Calculated properties

Within transition-state theory on rev-vdW-DF2//r2SCAN+rVV10, the reaction C5H13O2Si* + H2O → C5H14O3Si + H* at a full inhibitor layer of trimethoxy(propyl)silane (bound by Si(nPr)(OMe)3 → SiC5H13O2* + CH3O*; 1.7 per nm²) on clean (100)-oriented TiN surface (A = 1.78 nm², P = 10 Pa) (remark: r2SCAN+rVV10 missed its lab check on layers' densities and losses; its electronic state is in doubt; other bonds change too) is found to have a log10 of the net rate per site in s⁻¹ at 150 °C, for this reaction in the absence of competing ones of -11.5, a log10 of the net rate per site in s⁻¹ at 250 °C, for this reaction in the absence of competing ones of -9.1, a log10 of the net rate per site in s⁻¹ at 350 °C, for this reaction in the absence of competing ones of -7.5 and a log10 of the net rate per site in s⁻¹ at 450 °C, for this reaction in the absence of competing ones of -6.4.